{"formula": "LiBa3Ru2O9", "sg": "Cmcm", "case": "neutral vacant O site, O-rich limit", "xc": "r²SCAN", "E_form [eV]": 1.91}
{"formula": "chalcopyrite silver aluminum selenide", "case": "neutral vacant Se site, Se-rich limit", "xc": "r2SCAN+rVV10", "E_form [eV]": 2.85}
{"formula": "Ag2HgGeTeS3", "sg": "P1", "case": "neutral vacant Ag site, Ag-rich limit", "xc": "r2SCAN+rVV10", "E_form [eV]": 0.68}
{"formula": "TlCu2TaS4", "sg": "Ama2", "case": "neutral vacant S site, S-rich limit", "xc": "r²SCAN", "E_form [eV]": 3.37}
{"formula": "2H-BaMnO3", "sg": "P63/mmc", "case": "neutral O vacancy, O-rich", "xc": "r²SCAN", "E_form [eV]": 3.47}
{"formula": "Y4TaN5", "sg": "I4", "case": "neutral vacant N site, N-rich limit", "xc": "r²SCAN", "E_form [eV]": 3.60}
{"formula": "CoRh2O4", "sg": "Fd-3m", "case": "neutral O vacancy, O-rich", "xc": "r²SCAN", "E_form [eV]": 3.37}
{"formula": "Ho2CuS", "sg": "Cmcm", "case": "neutral vacant Cu site, Cu-rich limit", "xc": "r²SCAN", "E_form [eV]": 1.14}
{"formula": "CaTa2N4", "sg": "Cmcm", "case": "neutral vacant N site, N-rich limit", "xc": "r²SCAN", "E_form [eV]": 1.41}
{"formula": "layered perovskite strontium orthotitanate", "case": "neutral vacant O site, O-rich limit", "xc": "r²SCAN", "E_form [eV]": 5.51}
{"formula": "PrRh2Zn4", "sg": "I4/mmm", "case": "neutral vacant Zn site, Zn-rich limit", "xc": "r²SCAN", "E_form [eV]": 0.32}
{"formula": "Rb2HgSe2", "sg": "Ibam", "case": "neutral vacant Se site, Se-rich limit", "xc": "r2SCAN+rVV10", "E_form [eV]": 1.97}